Simulation summary

compound, space group, method, modulus of elasticity in shear [GPa], Young's modulus E [GPa]
NdRu2Ge2, #139, DFT (r2SCAN), 70, 180
Ta5S, #129, r2SCAN+rVV10, 70, 177